DFT results

Compound & System & Theory & Remark & Result \\
\hline
gaseous TeO2Cl2⁺ & doublet, cation of: dichlorodioxotellurium & ωB97X-D3(BJ) & - & shortest Te-O distance (center to ligand) 1.747 Å; longest Te-O distance (center to ligand) 1.908 Å; Te-Cl distance (center to ligand) 2.217 Å; Cl-Te-Cl angle 104 degrees; smallest Cl-Te-O angle 103 degrees; largest Cl-Te-O angle 118 degrees \\
an isolated pair of neutral Ni and W atoms & lowest electronic state found, classical scattering by the repulsive part of the potential, W striking Ni at rest, by laboratory energy & scalar-relativistic r²SCAN & not checked against measurements & nuclear stopping cross section (at 413 eV) 604 eV Å²; nuclear stopping cross section (at 1240 eV) 1200 eV Å²; nuclear stopping cross section (at 4132 eV) 2360 eV Å²; nuclear stopping cross section (at 12397 eV) 4000 eV Å² \\